When Ag5PdSn2 [I4/mmm] is calculated with LDA (remark: doubtful: the cell and its end members may not have kept one structure), the energy relative to the composition-weighted average of Pd$_{3}$Sn and Ag$_{3}$Sn in their Pm-3m forms is 3.992 meV per atom. When Ag$_{2}$PdSn [#123] is calculated with rSCAN (remark: doubtful: it includes the strain energy of another functional's geometry), the energy relative to the composition-weighted average of Pd$_{3}$Sn and Ag$_{3}$Sn in their Pm-3m forms is -6.124 meV per atom.